DFT results

[r²SCAN] beta-carborundum, point defect B_C, q = -1: on-site force constant of B (in any direction) = 27.0 eV/Å²
[HSE06] alpha-gallium sesquioxide, point defect B_Ga, uncharged defect, boron relaxed away from the ideal site: on-site force constant of B (softest direction) = 15.5 eV/Å², on-site force constant of B (intermediate direction) = 41.9 eV/Å², on-site force constant of B (stiffest direction) = 41.9 eV/Å²
[HSE06] bixbyite In2O3 in Ia-3, interstitial B, charge +3: on-site force constant of B (softest direction) = 25.6 eV/Å², on-site force constant of B (intermediate direction) = 31.7 eV/Å², on-site force constant of B (stiffest direction) = 34.3 eV/Å²